- C-type yttrium oxide, Zn dopant on an Y site, Y site, CN = 6 (O), d_avg = 2.28 Å, M = 3 μB (q = +2), 2 μB (q = +1), metastable at q = +2: DD-r2SCAN (remark: the same atoms are lower as another defect; the host also self-traps holes; such values missed their lab check) vertical photoionization energy for hole emission from charge state +2 2.15 eV